Calculations on C18H10Cl2Bi2 (P21/c) with HSE06+D3 yield a theoretical density of 2.645 g/cc, an avg. NN distance r_NN of 1.311 angstrom, a cell parameter a of 14.15 angstrom, a b of 7.897 angstrom, a c-axis lattice parameter of 8.094 angstrom and a conventional unit-cell parameter β of 96.74 deg.
Calculations on Fe3IrSi4 (#146) with DFT (PBEsol) yield a theoretical density of 8.584 g/cc, an avg. NN distance r_NN of 2.290 angstrom, a cell parameter a of 6.358 angstrom, a c-axis lattice parameter of 7.825 angstrom and a ⟨d⟩ from the Ir site to its 13 NNs of 2.599 angstrom.
With DFT (r2SCAN), we obtain for Hf9Pd11 (#87) a theoretical density of 12.86 g/cc, an avg. NN distance r_NN of 2.752 angstrom, a cell parameter a of 10.28 angstrom, a c-axis lattice parameter of 6.784 angstrom and an average distance from the Pd site to its first coordination shell of 2.883 angstrom.
With DFT (r2SCAN), we obtain for Nb4GaC2As (#187) a theoretical density of 7.770 g/cc, an avg. NN distance r_NN of 2.337 angstrom, a cell parameter a of 3.256 angstrom, a c-axis lattice parameter of 12.58 angstrom and a ⟨d⟩ from the Ga site to its 6 NNs of 2.816 angstrom.
With r2SCAN+D3(BJ), we obtain for VPt2S2Se4 (P-3m1) (spins alternating (10-10) planes) a theoretical density of 7.616 g/cc and an avg. NN distance r_NN of 2.469 angstrom.
Calculations on TiCo7 (#225) (-0.75% biaxial strain in the (001) plane) with DFT (PBEsol) yield a theoretical density of 8.970 g/cc, an avg. NN distance r_NN of 2.456 angstrom, a minimum first-shell coordination distance d_min of Ti of 2.456 angstrom, a d_max from Ti to its first coordination shell of 2.477 angstrom and a lattice strain Δd/d_0 of the (001) planes of 0.901 %.
Calculations on Cu4ZnGa3 (#166) with DFT (r2SCAN) yield a theoretical density of 8.410 g/cc, an avg. NN distance r_NN of 2.545 angstrom, a cell parameter a of 4.198 angstrom, a c-axis lattice parameter of 20.52 angstrom and an average distance from the Cu site to its first coordination shell of 2.676 angstrom.
With rev-vdW-DF2, we obtain for ordered Ge0.5Sn0.5Te0.25S0.25Se0.5 (#8) a theoretical density of 5.588 g/cc, an avg. NN distance r_NN of 2.666 angstrom, a cell parameter a of 14.31 angstrom, a b of 4.112 angstrom, a c-axis lattice parameter of 8.621 angstrom and a conventional unit-cell parameter β of 124.9 deg.
With DFT (r2SCAN), we obtain for Zn2SnAs3 (#8) (Cm order) a theoretical density of 5.437 g/cc, an avg. NN distance r_NN of 2.467 angstrom, a cell parameter a of 7.052 angstrom, a b of 12.22 angstrom, a c-axis lattice parameter of 7.123 angstrom and a conventional unit-cell parameter β of 109.3 deg.
With DFT (r2SCAN), we obtain for CoNi4Cu3 (#65) a theoretical density of 9.221 g/cc, an avg. NN distance r_NN of 2.454 angstrom, a cell parameter a of 6.853 angstrom, a b of 7.146 angstrom, a c-axis lattice parameter of 3.562 angstrom and a ⟨d⟩ from the Cu site to its 12 NNs of 2.492 angstrom.
With DFT (r2SCAN), we obtain for SrPbCo4C4 (#97) a theoretical density of 6.101 g/cc, an avg. NN distance r_NN of 2.047 angstrom, a cell parameter a of 6.073 angstrom, a c-axis lattice parameter of 8.540 angstrom and a ⟨d⟩ from the Pb site to its 16 NNs of 3.157 angstrom.
With DFT (r2SCAN), we obtain for ordered Hf0.25Zr0.75CoPdIn (#215) a theoretical density of 9.673 g/cc, an avg. NN distance r_NN of 2.789 angstrom, a cell parameter a of 6.463 angstrom and a ⟨d⟩ from the Pd site to its 8 NNs of 2.799 angstrom.